Q: What does r2SCAN+U give for CaLaFeSbO6 (1-11) (P1) (top layer a half layer of O, then O, from the bulk band edges)?
A: The electron affinity χ is 2.11 eV.